GLLB-SC run on orthorhombic Pb2STe in Pmm2, orthorhombic, -1.5% isotropic strain within the (100) plane (remark: doubtful) finished: hole mass (harmonic mean over directions) = 0.229 m_e
DFT (PBE) run on monoclinic HfSnTe2Se2 in C2, monoclinic, uniaxial strain ∥ [100]: +0.75% (remark: doubtful) finished: hole mass (harmonic mean over directions) = 0.923 m_e
DFT (PBE) run on monoclinic Cd4SeTe3 in Cm, monoclinic finished: hole mass (harmonic mean over directions) = 0.153 m_e
DFT (PBEsol) run on trigonal YLaAl2O6 in P-3m1, trigonal finished: hole mass (harmonic mean over directions) = 1.673 m_e
rev-vdW-DF2 run on orthorhombic SnGeO2 in Pmn2_1, orthorhombic finished: hole mass (harmonic mean over directions) = 0.639 m_e
DFT (PBE) run on monoclinic TiSi2O6 in C2, monoclinic finished: hole mass (harmonic mean over directions) = 2.622 m_e
DFT-LDA run on MgPb2O3 in P4mm finished: hole mass (harmonic mean over directions) = 1.270 m_e
DFT (PBE) run on hexagonal Mg3SSe2 in P-6m2, hexagonal finished: hole mass (harmonic mean over directions) = 0.574 m_e
DFT (PBEsol) run on triclinic SbAsTa2O8 in P1, triclinic finished: hole mass (harmonic mean over directions) = 1.110 m_e
DFT (PBEsol) run on tetragonal ScTaO4 in I-4m2, tetragonal, uniaxial strain ∥ [100]: +3% finished: hole mass (harmonic mean over directions) = 1.793 m_e, energy relative to the unstrained cell = 11.01 meV/atom, uniaxial stress, positive in tension = 9.062 GPa
DFT (PBE) run on tetragonal NaCuO in P4/mmm, tetragonal (remark: doubtful) finished: hole mass (harmonic mean over directions) = 1.825 m_e
PBE+D3(BJ) run on tetragonal BiOBr in P4/nmm, +1.6% biaxial strain in the (001) plane finished: hole mass (harmonic mean over directions) = 1.186 m_e, energy relative to the unstrained cell = 4.280 meV/atom, mean in-plane stress, positive in tension = 2.042 GPa
rev-vdW-DF2 run on trigonal Mo4SeTe7 in P3m1, trigonal, uniaxial strain ∥ [1-100]: +1% finished: hole mass (harmonic mean over directions) = 1.364 m_e, energy relative to the unstrained cell = 0.857 meV/atom, uniaxial stress, positive in tension = 1.152 GPa
DFT (PBE) run on rhombohedral Li2MgSi2O6 in R-3, rhombohedral finished: hole mass (harmonic mean over directions) = 2.778 m_e
DFT (PBEsol) run on CdZn2S3 in P3m1 finished: hole mass (harmonic mean over directions) = 0.460 m_e
DFT (PBE) run on orthorhombic GaAl2Sb3 in Imm2, orthorhombic finished: hole mass (harmonic mean over directions) = 0.108 m_e
DFT (r2SCAN) run on wolframite-type ScNbO4 in P2/c, monoclinic, +1% isotropic strain within the (001) plane finished: hole mass (harmonic mean over directions) = 2.550 m_e, energy relative to the unstrained cell = 1.917 meV/atom, mean in-plane stress, positive in tension = 2.913 GPa
DFT (r2SCAN) run on monoclinic InGa2Al2P5 in Cm, monoclinic finished: hole mass (harmonic mean over directions) = 0.307 m_e
rev-vdW-DF2 run on triclinic Sn3SeO6 in P-1, triclinic, -0.8% isotropic strain within the (001) plane (remark: doubtful) finished: hole mass (harmonic mean over directions) = 2.330 m_e
DFT (PBE) run on hexagonal ScN in P6_3/mmc, hexagonal, -1.5% isotropic strain within the (0001) plane finished: hole mass (harmonic mean over directions) = 0.334 m_e, energy relative to the unstrained cell = 6.879 meV/atom, mean in-plane stress, positive in tension = -5.416 GPa
DFT (PBE) run on Ruddlesden-Popper Sr2TiO4 in I4/mmm, tetragonal, +2% isotropic strain within the (110) plane (remark: doubtful) finished: hole mass (harmonic mean over directions) = 1.559 m_e
DFT (PBE) run on monoclinic SnSiO4 in P2_1, monoclinic, (010) biaxial strain, ε∥ = +1%, ε⊥ = 0 (remark: doubtful) finished: hole mass (harmonic mean over directions) = 4.414 m_e
PBE+D3(BJ) run on tetragonal ZnSnO2 in P4mm, tetragonal (remark: doubtful) finished: hole mass (harmonic mean over directions) = 1.099 m_e
DFT (PBEsol) run on Y3AlO6 in R3 (remark: doubtful) finished: hole mass (harmonic mean over directions) = 2.139 m_e